Calculated properties

ScRuAl in I4mm by r²SCAN → permittivity at 633 nm (ε1) 12, permittivity at 633 nm (ε2) 19
Pd4In3Ga in P4/mmm by r²SCAN → permittivity at 633 nm (ε1) -4.3, permittivity at 633 nm (ε2) 7.5
Rh2Se3 in R-3c by r²SCAN → permittivity at 633 nm (ε1) 15, permittivity at 633 nm (ε2) 20
BaSrAu4 in Immm by r²SCAN → permittivity at 633 nm (ε1) -0.05, permittivity at 633 nm (ε2) 14
Pd6Sb2Se in P-62m by r²SCAN → permittivity at 633 nm (ε1) -3.2, permittivity at 633 nm (ε2) 17
ErPdAl in P-62m by r²SCAN → permittivity at 633 nm (ε1) -0.62, permittivity at 633 nm (ε2) 14
Ba3SrNi in Pm-3m by r²SCAN → permittivity at 633 nm (ε1) -5.7, permittivity at 633 nm (ε2) 14
Zr3TiIn2 in Cmmm by r²SCAN → permittivity at 633 nm (ε1) -2.2, permittivity at 633 nm (ε2) 23